First-principles data

CdSSeZn (space group Pm, No. 6), neutral Znᵢ, 32 atoms/cell
functional: DD-RSH-CAM
calculated energy separation between the highest filled and lowest empty states: 0.883 eV